Calculated properties

At the r²SCAN level, Pd4Se3S (space group P42/nmc) shows a mass per unit volume of 6.84 g/cm3, a signed distance to the hull of all other phases (positive above) of 35 meV atom⁻¹ and an energy of cohesion of 3.74 eV/atom.
At the r2SCAN+U level, tetragonal Tl₂NiCoCl₆ (thallium nickel cobalt chloride) (space group P4/mmm) shows a mass per unit volume of 5.31 g/cm3 and a signed distance to the hull of all other phases (positive above) of 35 meV atom⁻¹.
According to GGA-PBE, perovskite gadolinium nickelate (space group Pnma) has a mass per unit volume of 7.94 g/cm3, a signed distance to the hull of all other phases (positive above) of -1 meV atom⁻¹, an energy of cohesion of 5.70 eV/atom and a total DOS at the Fermi energy of 0.19 per eV per atom.
According to r²SCAN, triclinic CdSi₂As₂ (space group P1) has a mass per unit volume of 4.57 g/cm3, a signed distance to the hull of all other phases (positive above) of 60 meV atom⁻¹ and an energy of cohesion of 3.33 eV/atom.
At the r2SCAN+rVV10 level, rhombohedral Cs₆PI₃ (space group R3̄c) shows a mass per unit volume of 3.81 g/cm3, a signed distance to the hull of all other phases (positive above) of 70 meV atom⁻¹ and an energy of cohesion of 2.41 eV/atom.
At the r2SCAN+rVV10 level, trigonal barium antimonate (space group P3̄1m) shows a mass per unit volume of 5.63 g/cm3 and an energy of cohesion of 4.90 eV/atom.
According to r²SCAN, tetragonal YCuOS (space group P4/nmm) has a mass per unit volume of 5.50 g/cm3, a signed distance to the hull of all other phases (positive above) of 36 meV atom⁻¹ and an energy of cohesion of 5.70 eV/atom.
According to r²SCAN, tetragonal thallium tetrafluoroaluminate (space group I4/mcm) has a mass per unit volume of 6.19 g/cm3, a signed distance to the hull of all other phases (positive above) of -22 meV atom⁻¹ and an energy of cohesion of 4.79 eV/atom. As measured, TlAlF4 (tetragonal, P4/mmm) has a density of 6.09 g/cm³.
According to r²SCAN, tetragonal Li₃Pt₂Sb₂ (lithium platinum antimonide) (space group P4̄m2) (spin-paired calculation) has a mass per unit volume of 9.00 g/cm3, an energy of cohesion of 3.74 eV/atom and a total DOS at the Fermi energy of 0.40 per eV per atom.
According to r²SCAN, cubic LuIr₂Al intermetallic (space group Fm3̄m) (spin-paired calculation) has a mass per unit volume of 15.23 g/cm3, an energy of cohesion of 6.46 eV/atom and a total DOS at the Fermi energy of 0.06 per eV per atom.
According to r2SCAN+rVV10, monoclinic manganese(III) oxyhydroxide (space group Cm) has a mass per unit volume of 4.01 g/cm3, a signed distance to the hull of all other phases (positive above) of 40 meV atom⁻¹ and an energy of cohesion of 4.59 eV/atom. In experiments on MnO(OH) (manganite, P21/c), the density is 4.33 g/cm³ (single crystal).
At the r2SCAN+rVV10 level, orthorhombic ZnGaAsTe (space group Pmn2₁) shows a mass per unit volume of 5.57 g/cm3 and an energy of cohesion of 3.02 eV/atom.
According to r²SCAN, monoclinic CuGeTeO₆ (space group C2) has a mass per unit volume of 6.15 g/cm3, a signed distance to the hull of all other phases (positive above) of 41 meV atom⁻¹ and an energy of cohesion of 4.19 eV/atom.
At the r2SCAN+U level, Fe2P2O7 (space group C2/m) shows a mass per unit volume of 3.88 g/cm3 and a signed distance to the hull of all other phases (positive above) of 8 meV atom⁻¹.
According to r2SCAN+rVV10, PrHfAs (space group P4/nmm) has a mass per unit volume of 9.25 g/cm3, a signed distance to the hull of all other phases (positive above) of 137 meV atom⁻¹ and a total DOS at the Fermi energy of 0.62 per eV per atom.
According to r²SCAN, tetragonal Ca₃Th₂Ti₂N₆ (calcium thorium titanium nitride) (space group I4/mmm) has a mass per unit volume of 5.33 g/cm3, a signed distance to the hull of all other phases (positive above) of 246 meV atom⁻¹, an energy of cohesion of 5.69 eV/atom and a total DOS at the Fermi energy of 0.28 per eV per atom.